{"compound": "ZnF2(110) with one added ZnF2 unit", "system": "reaction ZnBr* + F* → ZnFBr(g) at the added Zn atom (originally bonded to 5 F), 1.65 nm² cell", "method": "HSE06-D3(BJ)//r2SCAN+rVV10", "remark": "not checked against measurements", "desorption energy of the volatile etch product [eV]": 1.96}
{"compound": "excess Na atom in non-crystalline Ru50Zr50", "system": "atom relaxed after insertion at the largest voids, unweighted mean over sites", "method": "DFT (r2SCAN)", "remark": "a learned potential made the glass", "QB(Na) at the TS of the lowest-Ea hop [e]": 0.70, "V_Bader(Na) at the lowest-barrier saddle point [Å^3]": 7.6, "magnetic moment of Na at the saddle point of the lowest-barrier hop [μB]": 0, "d_min(Na–X), X = any atom, at the lowest-energy-barrier saddle point [angstrom]": 2.59}